First-principles data

- MgIrB (magnesium iridium boride) (P6₂22): r²SCAN hyperbolic bandwidth 0.00 eV, chroma in the L*a*b* color space 1, CIELAB lightness 74, a* (+ red, − green) -1, yellowness (b*) 0.00, lowest principal plasma energy 1.67 eV